Calculated properties

Q: What does HSE06 on r2SCAN geometries give for Ce-doped rutile GeO$_2$ (P42/mnm) with 6.25% of the Ge sites substituted (2.2×10²¹ cm⁻³) (neutral dopants repeated periodically, r2SCAN lattice constants of the undoped host, site symmetry mmm (D$_{2h}$), SOC neglected) (remark: this method missed its lab check; another form is close in energy, and other methods may prefer it)?
A: The calculated energy gap change due to doping, between the band edges of host character is 0.352 eV.

Q: What does TASK on r2SCAN geometries give for the F-43m InP host with aluminum incorporated at 1.56% of the indium lattice positions (3.1×10²⁰ cm⁻³) (periodic doping, neutral charge state, lattice vectors held at pristine r2SCAN+rVV10 values, SOC off) (remark: the same calculation in HSE06 missed its lab check)?
A: The calculated energy gap change due to doping, between the band edges of host character is 0.018 eV.

Q: What does r²SCAN give for InSb (F-43m) with N on 6.25% of the Sb sites (9.0×10²⁰ cm⁻³) (periodic array of neutral dopants, at the undoped r2SCAN+rVV10 lattice, no spin-orbit coupling) (remark: the same calculation in HSE06 missed its lab check; the doped cell's gap is inverted; the doped cell is a semimetal)?
A: The calculated energy gap change due to doping, between the band edges of host character is -0.712 eV.

Q: What does HSE06 on r2SCAN geometries give for the F-43m BAs host with magnesium incorporated at 1.56% of the boron lattice positions (5.7×10²⁰ cm⁻³) (neutral dopants arranged periodically, fixed undoped r2SCAN cell, without spin-orbit interaction) (remark: this method missed its lab check)?
A: The calculated energy gap change due to doping, between the band edges of host character is -0.183 eV.

Q: What does r²SCAN give for AlAs (F-43m) with Se on 6.25% of the As sites (1.4×10²¹ cm⁻³) (periodic array of neutral dopants, at the undoped r2SCAN lattice, no spin-orbit coupling) (remark: the same calculation in HSE06 missed its lab check)?
A: The calculated energy gap change due to doping, between the band edges of host character is 0.047 eV.

Task: estimate the LAK on r2SCAN geometries result for GaSb (F-43m) with Ge on 6.25% of the Sb sites (1.1×10²¹ cm⁻³) (periodic array of neutral dopants, at the undoped r2SCAN+rVV10 lattice, no spin-orbit coupling) (remark: the same calculation in HSE06 missed its lab check).
Answer: calculated energy gap change due to doping, between the band edges of host character -0.070 eV

Task: estimate the TASK on r2SCAN geometries result for Sn-doped rutile GeO$_2$ (P42/mnm) with 4.17% of the Ge sites substituted (1.5×10²¹ cm⁻³) (neutral dopants arranged periodically, fixed undoped r2SCAN cell, without spin-orbit interaction) (remark: the same calculation in HSE06 missed its lab check).
Answer: calculated energy gap change due to doping, between the band edges of host character 0.097 eV

Q: What does LAK on r2SCAN geometries give for germanium-doped α-Ga$_2$O$_3$ (R-3c), 6.25% Ga-site substitution, 2.6×10²¹ cm⁻³ (neutral dopants arranged periodically, fixed undoped r2SCAN cell, without spin-orbit interaction) (remark: the same calculation in HSE06 missed its lab check)?
A: The calculated energy gap change due to doping, between the band edges of host character is -0.192 eV.